HSE06 predicts that zincblende indium phosphide has a computed bandgap of 1.22 eV. In experiments on it, the band gap is 1.35 eV (sphalerite, at Γ). PBEsol predicts that ordered Zn0.75Cd0.25O (P-43m, No. 215) has a volumetric mass density of 6.021 g cm⁻³, a mean nearest-neighbor separation of 2.008 Å, a unit cell dimension a of 4.684 Å, a mean bond length at the Zn site for 4-fold coordination of 1.985 Å and a mean bond length at the Cd site for 4-fold coordination of 2.171 Å. r²SCAN+rVV10 gives the point defect Sn_Al (next to 6 Al and 6 Nb) in AlCNbTi (P-6m2, No. 187) (on 1 of 8 sublattice sites) (remark: doubtful: it includes the strain energy of another functional's geometry) a ΔE_sub of 0.27 eV. LDA predicts that C2Mo3P4Ti3 (P-3m1, No. 164) has a density of states N(E) averaged over approximately EF ± 0.4 eV of 0.433 states/eV per atom.